Computed values

At the HSE06-D3(BJ)//r2SCAN+rVV10 with a ωB97M-V cluster correction level, the etch step (*O)SiF3 + PF3(g) → *OPF2 + SiF4(g) (PF3 breaking the last Si-O back bond; once the site has reacted with 2 HF) on amorphous SiO2 with 4.1 OH per nm² (at the Si that starts bonded to F at 1.56, F at 1.57, F at 1.57 and O at 1.60 Å, whose 1.60 Å bond breaks, 1.45 nm² cell) (remark: not checked against measurements; a better way to the gas may need less; one patch of a glass that a learned potential made; one site of one small amorphous model; the surface is metastable, as it has a lower form) shows a desorption energy of the gas-phase product of 0.27 eV.
According to ωB97M-V//r2SCAN+rVV10, the reaction H* + H* → H2(g) (recombinative desorption; both atoms leave one Si atom) with both atoms from the first of two neighbouring top atoms that aren't dimerised (SiH-H and SiH-H) on H-covered Si(001)-2×1 (2.36 nm² cell) (remark: not checked against measurements; includes a rearrangement after desorption) has a product desorption energy of -0.15 eV.